Calculated properties

At the PBEsol level, CdSnO3 (space group R3c) shows an elastic-constant Debye temperature T$_D$ of 446.7 K.
At the PBEsol level, AlZnMg (space group #216) shows an elastic-constant Debye temperature T$_D$ of 392.2 K.
At the r2SCAN level, AgZnVS4 (space group I-4) shows an elastic-constant Debye temperature T$_D$ of 224.2 K.
According to HISS+SOC, AlLiNa$_2$I$_4$ (space group #139) has an elastic-constant Debye temperature T$_D$ of 162.8 K.
At the EAM (force field) level, Pt$_5$PdCo$_2$ (space group #139) shows an elastic-constant Debye temperature T$_D$ of 293.5 K.
According to LDA, KCs$_2$At$_3$ (space group #164) has an elastic-constant Debye temperature T$_D$ of 95.96 K.
At the PBEsol level, CuNi$_2$W (space group #123) shows an elastic-constant Debye temperature T$_D$ of 400.5 K.
According to PBEsol, ordered MgSn$_{0.5}$Si$_{0.5}$As$_2$ (space group #82) has an elastic-constant Debye temperature T$_D$ of 276.6 K.
According to PBEsol, CdLi$_2$GeS$_2$Te$_2$ (space group #42) has an elastic-constant Debye temperature T$_D$ of 202.4 K.
At the PBEsol level, CdBeGe$_2$As$_4$ (space group #82) shows an elastic-constant Debye temperature T$_D$ of 317.0 K.
According to LDA, RuRhAu2 (space group I-4m2) has an elastic-constant Debye temperature T$_D$ of 279.1 K.
According to SevenNet-l3i5 (machine-learned potential), Sc2FeCuCo4C2 (space group I4/mmm) has an elastic-constant Debye temperature T$_D$ of 455.0 K.